Calculated properties

1. rock-salt CdS (Fm-3m): DFT-PBE bulk modulus 72 GPa [measured: CdS (P63mc): bulk modulus 59 GPa]
2. AlInN2 (Cm): DFT-PBE calculated smallest direct gap 1.095 eV [measured: Al0.5In0.5N (alloy, wurtzite, P63mc): optical gap 2.56 eV (film, sputtered on sapphire, degenerate n-type 10^20-10^21 cm-3, Burstein-Moss shifted)]
3. AlLa2O6Ru (P4/mmm): LAK (remark: doubtful) largest spin moment on one atom 0.757 μB
4. willemite-II N4Si3 (I-43d), at 8 GPa: WC lowest optical phonon at the zone centre (negative if imaginary) 267.8 cm⁻¹